{"compound": "bare Si(001)-2×1", "system": "band of the wag of BH2 bonded to Ge (one mode per cell) at the reacting site after the step BH3(g) → BH2* + H* (at neighbouring atoms of two dimers in one row (bare Si and bare Ge)), in-plane cell area of 2.4 nm²", "method": "r2SCAN+rVV10", "remark": "not checked against measurements; this method's intensities are noisy on Si and Ge, and weak ones by twofold or more; the product may have lower forms", "IR intensity per cell with the field normal to the surface [km/mol]": 5.2}